Simulation summary

r²SCAN predicts that a Zn atom (bonded to 4 O at 1.87 to 2.09 Å) in InGaZnO4 (amorphous, quench rate = 3 K/ps) (defect-free, quenched sample 8) (remark: such values missed their lab check; a learned potential made the glass) has a ⁶⁷Zn quadrupolar coupling constant C_Q of 22.7 MHz and an EFG asymmetry parameter η of 0.60.

r²SCAN predicts that a Zn atom (bonded to 4 O at 1.95 to 2.09 Å) in amorphous In-Zn oxide (In:Zn = 1:2) (defect-free, quenched sample 1) (remark: such values missed their lab check; a learned potential made the glass) has a ⁶⁷Zn quadrupolar coupling constant C_Q of 11.7 MHz and an EFG asymmetry parameter η of 0.84.